First-principles data

| compound | space group | case | functional | remark | result |
|---|---|---|---|---|---|
| Mo(110), with half a layer of O in threefold hollows (2×1) | - | band of the Si-O stretch of O bonded to three Mo and Si (mixed with the symmetric Mo-O stretch of O bonded to three Mo and Si; one mode per cell) at the reacting site after the step SiMe3(NMe2) → SiMe3* + NMe2*, 1.1 nm² cell | GGA-PBEsol | not checked against measurements; the product may have lower forms | IR intensity per cell with the field normal to the surface 58 km/mol |
| bare Ru(0001) surface | - | band of the up-and-down vibration of H bonded to three Ru (the higher in wavenumber of 2 such; 3 modes per cell) at the reacting site after the step SiH2* → SiH* + H* (earlier: SiH4 dissociates at its bond to H, then the fragment gives H to the face), 1.0 nm² surface cell | rev-vdW-DF2 | not checked against measurements; one H had left the Si atom beforehand, which the equation doesn't show; the product may have lower forms | IR intensity per cell with the field normal to the surface 0.7 km/mol |
| aqueous cleavage of the Si-N bond of SiCl(OH)2-NHSiH3 (a cluster model of nitride with leftover Cl) by HF2⁻ with NH4⁺ | - | associative mechanism, 3 additional explicit waters, preformed etchant complex at 1 mol/L | LC-ωPBE-D3(BJ)/SMD//B3LYP-D4 | this method missed its lab check | reactant-complex free energy at 25 °C, referenced to the free reactants 14.3 kJ/mol; Gibbs free energy of the first transition state (Si-F bond formation and H transfer) relative to the separated reactants at 25 °C 47.3 kJ/mol; Gibbs free energy of the first intermediate (adduct) relative to the separated reactants at 25 °C 12.3 kJ/mol; Gibbs free energy of TS2 (2 H transfers) relative to the separated reactants at 25 °C 24.4 kJ/mol; G_rel of intermediate 2 (adduct, 25 °C, reference: reactants at infinite separation) -0.4 kJ/mol; Gibbs energy ΔG of the Si–N bond-breaking transition state TS3 at 25 °C referenced to infinitely separated reactants 11.2 kJ/mol |
| the aqueous cleavage of the Si-N bond of Si(NH2)3-NH2 (a cluster model of silicon nitride) by acid hydrolysis with H3O⁺ | - | 4 further explicit waters, etchant at 1 mol/L, associative path | ωB97M-V/SMD//B3LYP-D4 | this method missed its lab check; ωB97M-V's Si-N barriers are far below those from measured etch rates | free energy of activation ΔG_act (25 °C, max. rise from reactants or any prior minimum) 37.9 kJ/mol; log₁₀(k_TST/s⁻¹) per bond (25 °C, [etchant] = 1 M) 6.2 |
| pristine Rh(111) | - | reacted MeSH (split into CH3S (on Rh) and H (on Rh)), adsorbate coverage of 1.01 per nm² | r²SCAN on r²SCAN+rVV10 geometries | other products may be lower | work function of the adsorbate-covered surface 4.26 eV |
| α-cristobalite SiO2(101) with a single-silanol density of 4.9 nm⁻² | - | band of the bend of OH bonded to Hf and Si (one mode per cell) at the reacting site before the step O-HfCl3* + iPrOH → O-HfCl2(OiPr)* + HCl (earlier: HfCl4 binds at O-H and loses Cl as HCl), 1.6 nm² surface cell | rev-vdW-DF2 | not checked against measurements | IR intensity per cell with the field normal to the surface 88 km/mol |
| pristine (100) facet of MgO | - | one impact of a neutral 35 eV Ar atom, incident along the normal, aimed at a point 0.1 Å from the highest Mg atom, on a line that passes 0.10 Å from Mg at the top and 0.09 Å from O 2.1 Å below the top, slab at 0 K | r²SCAN molecular dynamics | not checked against measurements; one trajectory, not a mean | number of slab bonds that remain broken 0.00 |
| reactant complex of the gas-phase reaction MoO2(acac)2 + SiH3NHSiH3 → MoO(N(SiH3)2)(acac)2(OH) | - | singlet; second reactant: a molecular model of an imide bridge; surface modeled: silicon nitride; acac: acetylacetonate | ωB97X-D3(BJ) | - | ΔS(298 K, 1 bar) relative to separated reactants -168.2 J/(mol K); overall charge on the first reactant's atoms by Hirshfeld (stockholder) partitioning 0.10 e |
| isolated Pt adatom on W(110) under 3% biaxial tensile strain | - | - | GGA-PBEsol | not checked against measurements | E_a for hopping along the fast-diffusion direction 0.602 eV |
| substitutional Mg on an Ga site near the amorphous Al2O3/amorphous InGaZnO4 interface | - | 0.2 Å into the amorphous InGaZnO4 from interface 2, at a site bonded to 5 O, Fermi level at the VBM of amorphous InGaZnO4, against hcp Mg and α-Ga | r²SCAN | one site in one model; not checked against measurements | defect formation energy in charge state +1 -1.46 eV; defect formation energy in charge state 0 -0.74 eV; defect formation energy in charge state -1 0.07 eV |
| Ruddlesden-Popper phase Sr5Ti4O13 with 1 Hf substituted for Ti in a cell of 2 formula units | - | stress-free, space group P1, the ideal Ruddlesden-Popper cell's axes a ≤ b, single domain at 0 K and fixed strain | GGA-PBEsol | the same calculation in r2SCAN+rVV10 missed its lab check; a very soft mode makes the permittivity uncertain along one axis; functionals disagree on whether it's polar; the cell is polar, so this may be a frozen ferroelectric's response | smallest eigenvalue of the static dielectric tensor 57.8; middle principal value of the diagonalised static permittivity tensor 282; static dielectric constant ε_s (largest principal component) 390 |
| hydroxylated (0001) surface of wurtzite ZnO with 5.6 bridging OH groups per nm² | - | surface O atom (bonded to 2 H and Zn; donating an H bond to O; 0.7 Å above the adsorbate-free surface's top heavy atom) beside reacted SiH3(NiPr2) (split into C6H16NSi (on O) and H (on Zn)), adsorbate coverage of 0.92 per nm² | HSE06 ΔSCF on r²SCAN+rVV10 geometries | its lab check passed, but had no case like this; the slab has an unscreened polarization field; the slab's own field lowers the top's lines by roughly 0.2 eV against the substrate's; other products may be lower | O 1s core-level binding energy (CLBE, from the surface's pre-adsorption vacuum level, aligned to one measured peak) 536.13 eV; E_B(O 1s) − E_B(substrate O 1s) 3.01 eV |
| diffusion of the pair of substitutional Si and a vacancy on Ta sites along the (0001) twin boundary in WC-type TaN | - | - | RPBE | not checked against measurements; not relaxed in its magnetic state | migration barrier along the easiest direction, referenced to bulk -0.01 eV; migration barrier in the easiest direction minus the bulk's, plus the segregation energy -1.06 eV |
| ion-pair production in the gas phase (e + MoCl5(OH) → MoCl4(OH)⁺ + Cl⁻ + e) | - | - | CCSD(T)//ωB97X-D3(BJ) | not checked against measurements; some of this molecule's thresholds have a large triples correction | 0 K thermochemical limit for the reaction 6.73 eV |
| Ta(CH3)3Cl2* → Ta(CH2)(CH3)2Cl2* + H* on I-precovered, Si-terminated TaSi2(10-12) (6.5 I/nm²) | - | supercell area of 1.53 nm² | harmonic transition-state theory on rev-vdW-DF2 | this method missed its lab check on clean surfaces' barriers; the surface itself rearranges; an adsorbed state may be short-lived; the layer rearranges into a higher form than its reference, and a lower one may exist; the search may have missed a lower arrangement of the layer; may be too fast, as any rise to the separated fragments isn't counted | log10 of the rate constant of the forward reaction in s⁻¹ at 200 °C -12.1; log10 of the rate constant of the forward reaction in s⁻¹ at 300 °C -8.2; log10 of the rate constant of the forward reaction in s⁻¹ at 400 °C -5.4 |
| monoclinic CoGe | C2/m | (011) top surface, current along [01-1], single crystal with fully diffuse surfaces | r²SCAN + a Boltzmann size-effect model | not checked against measurements; its bulk resistivity comes from a calculation that missed its lab check | thin-film resistivity at 295 K and 5 nm thickness 48.2 μΩ·cm; thin-film resistivity at 295 K and 10 nm thickness 36.8 μΩ·cm; thin-film resistivity at 295 K and 20 nm thickness 30.9 μΩ·cm |
| the reaction Si(CH3)3(OC(CF3)(CHC(CF3)(O)))* → Si(CH3)2(OC(CF3)(CHC(CF3)(O)))* + CH3* on Cu(111) | - | - | rev-vdW-DF2 | - | d(C–Si) at the transition state for the bond being cleaved 2.42 Å; magnitude of the imaginary frequency at the transition state in the rigid-slab approximation 141 1/cm; q_ads(TS), net Bader charge -0.95 e; ZPE correction to E_a,fwd -0.05 eV |
| amorphous Ga-Zn oxide (Ga:Zn = 1:2) | - | Ga atom (neighbours O at 1.86, 1.88, 1.89, 1.94 and 2.14 Å; nearest metal Zn at 2.94 Å; 4.63 Å from the defect) at an O vacancy holding one H (charge 0; as H on metal; the missing O was bonded to 3 Ga; nearest metals Ga at 1.7 Å, Ga at 1.9 Å, Ga at 2.3 Å, Zn at 3.4 Å and Zn at 3.7 Å) | LAK on r²SCAN geometries | not checked against measurements; a learned potential made the glass; it may ionize in a larger cell; the isotropic part lacks core polarization; this form is never the stable one in HSE06 | ⁶⁹Ga Fermi-contact hyperfine constant 144 MHz; principal ⁶⁹Ga hyperfine coupling constant of smallest magnitude 140 MHz; ⁶⁹Ga hyperfine coupling A_yy (intermediate-magnitude principal value) 140 MHz; largest-magnitude principal value of the ⁶⁹Ga hyperfine tensor 152 MHz |
| HfO2 | Pca21 | Sr on Hf's site next to Ta on Hf's site, in its lowest form at each charge | HSE | not checked against measurements | change in charged-state formation energy at E_F = VBM, q = -1, hydrostatic ΔV/V = -1.5% 227 meV; change in charged-state formation energy at E_F = VBM, q = -1, hydrostatic ΔV/V = +1.5% -227 meV; formation enthalpy change of the defect in charge state -1 with -2% equibiaxial strain in the (001) plane, Fermi energy at the valence-band edge 342 meV; formation enthalpy change of the defect in charge state -1 with +2% equibiaxial strain in the (001) plane, Fermi energy at the valence-band edge -418 meV; ΔE_f (q = -1, E_F = E_VBM) at -1% strain under uniaxial stress along [100] 42 meV; ΔE_f (q = -1, E_F = E_VBM) at +1% strain under uniaxial stress along [100] -47 meV |
| diffusion of the interstitial H along the (113) twin boundary in C54 TiSi2 | - | with a the shortest axis and c the longest | RPBE | not checked against measurements | defect segregation energy, E_seg, from the TiSi2 bulk to the boundary (negative for attraction) -0.57 eV |
| hydroxylated m-ZrO2(-111) slab with 4.5 bridge-bonded OH per nm² of surface | - | N atom (in C6H18N3Ti; bonded to 2 C and Ti) of the adsorbed product of the step O-H* + Ti(NMe2)4 → O-Ti(NMe2)3* + HNMe2, adsorbate coverage of 0.75 per nm² | PBEsol ΔSCF on r²SCAN+rVV10 geometries | its lab check passed, but had no case like this; the product may have lower forms | N 1s core-level binding energy (CLBE, from the surface's pre-adsorption vacuum level, aligned to one measured peak) 402.45 eV |
| CoCp2 adsorbed on GaN(0001), with NH2 on three in four of the top Ga atoms and NH3 on the rest | - | undissociated, 0.95 molecules/nm² | r²SCAN+rVV10 | the slab has an unscreened polarization field | net Bader charge of the adsorbate 0.02 e; VL shift upon adsorption -0.19 eV; absolute Hirshfeld spin moment of the adsorbate 0.99 μB |
| conversion of adsorbed CHC(O)O and adsorbed oxygen into adsorbed CC(O)O and adsorbed OH on Ir(100) | - | - | optB88-vdW//rev-vdW-DF2 | the same calculation in rev-vdW-DF2 missed its lab check | transition-state energy relative to the separately adsorbed reactants 0.79 eV |
| bilayer of GaSe-type Ga2SSe (S-Ga-Ga-Se from the bottom) on H-MoTe2 in AbA BaaB stacking | - | stacking listed bottom to top, anions in uppercase, layers strained to a common in-plane lattice constant | rev-vdW-DF2 | not checked against measurements | potential step (top vacuum minus bottom vacuum) 249.5 mV; interlayer shear phonon frequency with the layers treated as rigid 14.5 1/cm; interlayer breathing mode of rigid layers 26.7 1/cm |
| amorphous In-Ga-Zn oxide (In:Ga:Zn = 3:1:2) | - | Zn atom (bonded to 5 O; 3.76 Å from the defect) at an O vacancy with one H 2.0 Å away (charge -1; as H on metal; the missing O was bonded to 3 In; the metals nearest to the vacant site are In at 1.7 Å, In at 1.7 Å, In at 2.2 Å, Ga at 3.6 Å and Ga at 3.6 Å) | LAK on r²SCAN geometries | such values missed their lab check; a learned potential made the glass; metals trap two of the electrons, and in HSE06 such forms are almost never as stable as charge +1 | C_Q(⁶⁷Zn) 12.4 MHz |
| SiGe (space group F-43m) doped with O to 1.5×10²¹ cm⁻³ (6.25% substitution of Ge) | - | ordered alloy, periodic array of neutral dopants, at the undoped r2SCAN lattice, site symmetry mm2, no spin-orbit coupling | HSE06 on r²SCAN geometries | not checked against measurements; the host is distorted throughout the cell; one dopant per cell can't show mixed charge states | host-band free-carrier count per dopant 0.00 |
| cleavage of the Ge–Ge bond in the Ge cluster model Ge(GeH3)(OH)2-GeH3 by aqueous HF2⁻ | - | plus 3 explicit H2O, etchant conc. 1 M, proceeding associatively | ωB97M-V/C-PCM//B3LYP-D4 | this method missed its lab check; the change with temperature is unreliable; ωB97M-V's barriers for Ge and SiGe are far above those from measured etch rates | log₁₀(k_TST/s⁻¹) per bond (80 °C, [etchant] = 1 M) -4.8 |
| gaseous OsO2 | - | name: osmium dioxide | G0W0@ωB97X-D3(BJ)//ωB97X-D3(BJ) | not checked against measurements | ionization energy of occupied level 1, counted from the highest, degenerate levels grouped 10.0 eV; ionization energy of occupied level 2, counted from the highest, degenerate levels grouped 10.4 eV; ionization energy of occupied level 3, counted from the highest, degenerate levels grouped 10.7 eV; ionization energy of occupied level 4, counted from the highest, degenerate levels grouped 10.9 eV; ionization energy of occupied level 5, counted from the highest, degenerate levels grouped 12.3 eV; ionization energy of occupied level 6, counted from the highest, degenerate levels grouped 12.7 eV |
| ordered Hf0.5Zr0.5O2 | #7 | W-La pair (W_Hf–La_Zr), polar orthorhombic phase, Hf and Zr in alternate (001) planes, charge +1, atom: W with 7 O at 1.84 to 2.28 Å, part of the defect | HSE06 ΔSCF on r²SCAN geometries | such values missed their lab check, which had only other elements | W 4f BE shift referenced to the tungsten-on-hafnium defect with charge +2 -0.24 eV |
| amorphous Ga-Zn oxide (Ga:Zn = 1:1) | - | O atom (neighbours Zn at 1.87 Å (which has 4 O), Zn at 2.01 Å (4 O), Zn at 2.01 Å (4 O), Zn at 2.08 Å (4 O)), defect-free, quenched sample 8, rearranged to a lower form, 1 eV broadening, energy scale calibrated to ZnO's measured peak | LAK with a full core hole on r²SCAN geometries | not checked against measurements; a learned potential made the glass | O K-edge absorption intensity at the top of peak 1 of 3 (as a cross section) 1.01 Mb; absolute height of the 2nd of 3 peaks in the oxygen K-edge absorption spectrum 0.71 Mb; σ_abs at the 3rd of 3 O K-edge peaks 0.47 Mb |
| amorphous InGaZnO4 with a low mass density of 4.75 g cm⁻³ | - | O atom (bonded to 2 In and 1 Ga; 3.37 Å from the defect) at an O vacancy (charge +2; the missing O was bonded to 2 In and 1 Ga; nearest metals Ga at 2.1 Å, In at 2.3 Å, In at 3.2 Å, In at 3.2 Å and Zn at 4.0 Å) | r²SCAN | not checked against measurements; a learned potential made the glass; includes a lasting rearrangement of the glass; without the cell's charged background, about 0.2 eV higher per unit of positive charge; with the core hole its sign may differ | initial-state O 1s core-level shift (CLS) from the mean O binding energy in the defect-free film -0.20 eV; initial-state ΔBE(O 1s) vs. the same atom without the defect 0.36 eV |
| ordered Mg0.5Zn0.5Se | #115 | Si substituting for Zn (Si_Zn), ordered phase of the alloy | DD-RSH-CAM | - | d_NN(Si–Se) at q = +2 2.28 Å; magnitude of the Si displacement from its lattice site for defect charge +2 0.01 Å; d_NN(Si–Se) at q = 0 2.38 Å; magnitude of the Si displacement from its lattice site for defect charge 0 1.59 Å |